| compound | space group | case | method | remark | result |
|---|---|---|---|---|---|
| wurtzite GaN | P63mc | Mg on Ga's site next to Mn on Ga's site | HSE06 | shallow levels aren't counted | maximum stable defect charge q 1 e; lowest stable q -2 e |
| Si (elemental silicon) | - | nearest-neighbor V_{Si}–In_{Si} pair | HSE06 | shallow levels aren't counted | maximum stable defect charge q 1 e; lowest stable q -2 e |
| β-gallium sesquioxide | - | nearest-neighbor Zr_{Ga}–N_{O} pair | HSE06 | N_O–Zr_Ga(+5) may not be converged; the host may rearrange around N_O–Zr_Ga(+5); shallow levels aren't counted | maximum stable defect charge q 5 e |
| AlN (aluminium nitride) | - | nearest-neighbor Sc_{Al}–Mg_{Al} pair | HSE06 | shallow levels aren't counted | maximum stable defect charge q 0 e; lowest stable q -1 e |
| wurtzite ZnO | P63mc | Ag on Zn's site next to Al on Zn's site | HSE06 | shallow levels aren't counted | maximum stable defect charge q 1 e; lowest stable q 0 e |
| CaF2 | Fm-3m | Y on Ca's site next to interstitial F | HSE06 | shallow levels aren't counted | maximum stable defect charge q 1 e |
| CuAu-I ordered In0.5Ga0.5As | - | nearest-neighbor V_{Ga}–V_{As} pair, an ordered alloy | HSE06 | shallow levels aren't counted | maximum stable defect charge q 0 e; lowest stable q -2 e |
| ordered Hf0.5Zr0.5O2 | Pc, #7 | nearest-neighbor Y_{Hf}–La_{Hf} pair, an ordered alloy | HSE06 | the host may rearrange around La_Hf–Y_Hf(+2); shallow levels aren't counted | maximum stable defect charge q 2 e |
| quartz (silicon(IV) oxide) | P3221, #154 | nearest-neighbor S_{O}–Ge_{Si} pair | HSE06 | Ge_Si–S_O(+3) may not be converged; the host may rearrange around Ge_Si–S_O(+3); shallow levels aren't counted | maximum stable defect charge q 3 e |
| InP (indium monophosphide) | - | nearest-neighbor Zn_{In}–Be_{In} pair | HSE06 | the host may rearrange around Be_In–Zn_In(0); shallow levels aren't counted | maximum stable defect charge q 0 e |
| MgO | Fm-3m | F on O's site next to Ga on Mg's site | HSE06 | shallow levels aren't counted | maximum stable defect charge q 2 e; lowest stable q 0 e |
| sapphire (aluminum(III) oxide) | - | nearest-neighbor Ga_{Al}–Cl_{O} pair | HSE06 | shallow levels aren't counted | maximum stable defect charge q 2 e; lowest stable q -1 e |
| 2H-tungsten(IV) selenide | P63/mmc, #194 | nearest-neighbor Ta_{W}–P_{Se} pair | HSE06 | shallow levels aren't counted | maximum stable defect charge q 0 e; lowest stable q -2 e |
| zinc-blende GaAs | F-43m | S on As's site next to S on As's site | HSE06 | shallow levels aren't counted | maximum stable defect charge q 2 e |
| monoclinic hafnium(IV) oxide | P21/c, #14 | nearest-neighbor N_{i}–Ti_{Hf} pair | HSE06 | Ti_Hf–N_i(+5) may not be converged; Ti_Hf–N_i can rearrange into a lower defect; shallow levels aren't counted | maximum stable defect charge q 5 e |
| monoclinic zirconium(IV) oxide | P21/c, #14 | nearest-neighbor V_{O}–Mg_{Zr} pair | HSE06 | the host may rearrange around Mg_Zr–v_O(+2); shallow levels aren't counted | maximum stable defect charge q 2 e |
| bixbyite diindium trioxide | Ia-3, #206 | nearest-neighbor Zn_{In}–Ga_{In} pair | HSE06 | the host may rearrange around Ga_In–Zn_In(+1); shallow levels aren't counted | maximum stable defect charge q 1 e |
| 4H-carborundum | - | nearest-neighbor Si_{C}–B_{C} pair | HSE06 | shallow levels aren't counted | maximum stable defect charge q 1 e; lowest stable q -1 e |
| romarchite (tin(II) oxide) | - | nearest-neighbor Ga_{Sn}–F_{O} pair | HSE06 | shallow levels aren't counted | maximum stable defect charge q 2 e; lowest stable q 0 e |
| ZnTe (zinc telluride) | - | nearest-neighbor V_{Zn}–N_{Te} pair | HSE06 | N_Te–v_Zn(+2) can rearrange into a lower defect; the host may rearrange around N_Te–v_Zn(+2); N_Te–v_Zn can rearrange into a lower defect; shallow levels aren't counted | maximum stable defect charge q 2 e |
| Cu2O (red copper oxide) | Pn-3m, #224 | nearest-neighbor V_{O}–Zn_{Cu} pair | HSE06 | shallow levels aren't counted | maximum stable defect charge q 1 e; lowest stable q -1 e |
| cubic diamond (carbon) | - | nearest-neighbor Si_{C}–As_{C} pair | HSE06 | shallow levels aren't counted | maximum stable defect charge q 1 e; lowest stable q -1 e |
| HfSiO4 | I41/amd | Si on Hf's site next to Si on Hf's site | HSE06 | Si_Hf–Si_Hf(+4) may not be converged; shallow levels aren't counted | maximum stable defect charge q 4 e |
| rutile tin(IV) oxide | P42/mnm, #136 | C_{O} center | HSE06 | C_O(+6) may not be converged; the host may rearrange around C_O(+6); shallow levels aren't counted | maximum stable defect charge q 6 e |
| cubic BAs | F-43m | As on B's site next to Be on B's site | HSE06 | shallow levels aren't counted | maximum stable defect charge q 1 e; lowest stable q -1 e |
| AlAs (aluminium arsenide) | - | nearest-neighbor V_{Al}–Be_{Al} pair | HSE06 | the host may rearrange around Be_Al–v_Al(0); Be_Al–v_Al can rearrange into a lower defect; shallow levels aren't counted | maximum stable defect charge q 0 e |
| cubic yttrium sesquioxide | Ia-3, #206 | nearest-neighbor N_{O}–F_{O} pair | HSE06 | F_O–N_O(+5) may not be converged; shallow levels aren't counted | maximum stable defect charge q 5 e |
| β-trisilicon tetranitride | - | nearest-neighbor V_{N}–Hf_{Si} pair | HSE06 | shallow levels aren't counted | maximum stable defect charge q 3 e; lowest stable q -3 e |
| Si2N2O (disilicon dinitride oxide) | Cmc21, #36 | nearest-neighbor H_{i}–F_{O} pair | HSE06 | shallow levels aren't counted | maximum stable defect charge q 2 e; lowest stable q -2 e |
| 2H-tungsten(IV) sulfide | P63/mmc, #194 | nearest-neighbor Mo_{W}–C_{S} pair | HSE06 | shallow levels aren't counted | maximum stable defect charge q 0 e; lowest stable q -2 e |
| 2H-MoS2 | P63/mmc | F on S's site next to P on S's site | HSE06 | shallow levels aren't counted | maximum stable defect charge q 0 e; lowest stable q -1 e |
| GaP (gallium monophosphide) | - | V_{Ga} center | HSE06 | v_Ga can rearrange into a lower defect; shallow levels aren't counted | maximum stable defect charge q 0 e; lowest stable q -3 e |